DFT results

* YSb₃S₆ in Pmn2₁, #31: HSEsol computed band gap 1.75 eV
* MgHfCo₄ in F-43m, #216: r2SCAN meta-GGA formation energy -0.17 eV per atom
* Pt₃SnO₈ in Pm, #6: r2SCAN meta-GGA density 9.25 g/cm³, energy above competing phases 56 meV/atom, cohesive energy 4.47 eV/atom
* FeIn₃O₆ in Ia-3, #206, (111) facet: r2SCAN+U surface energy 0.97 J/m²
* LaBi₂ in P2₁/c, #14: r2SCAN+rVV10 density 9.37 g/cm³, energy above competing phases 17 meV/atom, cohesive energy 3.98 eV/atom, states at Fermi level 0.10 per eV per atom
* NaBiMo₂O₆ in Fm-3m, #225: r2SCAN, from the optical spectrum plasma energy of the free electrons 3.93 eV
* silicon carbide in Cmc2₁, #36: G0W0 from r2SCAN computed least direct gap by G0W0 with spin-orbit coupling 4.04 eV, computed excess of the least direct gap over the band gap by G0W0 with spin-orbit coupling 0.58 eV
* TaRh₂GaGe₄ in P-4n2, #118: DFT (PBEsol) shear modulus 57 GPa, Young's modulus 151 GPa
* LaMg₂TaN₄ in I-42m, #121: r2SCAN meta-GGA formation energy -1.33 eV per atom
* Pb₂HfSe₄ in Pbam, #55, (110) facet: r2SCAN+rVV10 surface energy 0.32 J/m²
* CsTaB2O6 in Pmn21: r2SCAN meta-GGA bulk modulus 91 GPa
* chalcopyrite AgAlSe2 in I-42d, wavelength: 355, thickness: 2000, diameter: 80, bias: 5, gap: HSE06, bands: semilocal: AMSET (on r2SCAN's bands) mobility of electrons in the photodiode 312.6 cm²/(V s), mobility of holes in the photodiode 16.2 cm²/(V s)
* Gd₈Sc₈W₇TeO₄₈ in P1, #1: r2SCAN meta-GGA bulk modulus 165 GPa
* Y₃InTe₂ in Immm, #71, (010) facet: r2SCAN+rVV10 work function 3.57 eV
* Bi3Rh3O11 in Pn-3, gap: HSE06, wavelength: 248, period: 100, width: 30, height: 150: Meep, on r2SCAN wire-grid extinction ratio at 248 nm 49.7 dB, wire-grid transmittance at 248 nm 40 %
* MgP4Te in Pc, gap: HSE06, wavelength: 589, thickness: 500: r2SCAN+rVV10 with independent particles and HSE06's gap, at long wavelengths long-wave refractive index by independent particles 2.91, long-wave birefringence by independent particles 0.510
* zinc-blende CdS in F-43m, temperature: 300, grain: 50: r2SCAN meta-GGA lattice thermal conductivity along c at 300 K by the Boltzmann equation in r2SCAN 14.92 W/(m K), share of the lattice thermal conductivity in r2SCAN at 300 K that is left in grains of 50 nm 32 %; vs measured: CdS (phase not stated): thermal conductivity 20 W/(m K) (along c, 300 K, impurities at least 1e16 cm-3)
* Mg₂IrTcO₆ in P1, #1: r2SCAN meta-GGA volume 10.5 Å³ per atom
* InSn₄Bi₄Sb₃ in P3m1, #156: r2SCAN+rVV10 bulk modulus 38 GPa
* TlCu₃Sc₂S₅ in Cmcm, #63: HSE06 hybrid DFT computed band gap 2.07 eV
* ZnPtO2 in C2/m: HSE06 hybrid DFT magnetic moment 0.00 μB per atom
* hexagonal yttrium orthoaluminate in P6₃/mmc, #194: HSE06 hybrid DFT computed least direct gap 5.70 eV, computed band gap with spin-orbit coupling 5.35 eV
* KNa₁₁Al₄F₂₄ in P1, #1: r2SCAN meta-GGA static dielectric constant 6.1
* Sc2O2Te in P-3m1, temperature: 300: Boltzmann equation in r2SCAN (remark: without scattering by electrons) mean lattice thermal conductivity in r2SCAN at 300 K 8.2 W/(m K), lattice thermal conductivity in its worst direction at 300 K by the Boltzmann equation in r2SCAN 6.80 W/(m K), ratio of the best direction's lattice thermal conductivity to the worst's at 300 K by the Boltzmann equation in r2SCAN 1.32